rev-vdW-DF2 gives Hf(CpH)CpCl adsorbed on Hf/N-terminated HfN(100) a shortest bond from adsorbate Hf to surface N of 2.30 Å, a shortest bond from adsorbate Hf to surface Hf of 3.25 Å, a shortest bond from adsorbate C to surface Hf of 2.39 Å, a shortest bond from adsorbate H to surface Hf of 2.23 Å, a shortest bond from adsorbate Cl to surface Hf of 2.55 Å and a longest Hf-C bond length within the adsorbate of 2.57 Å.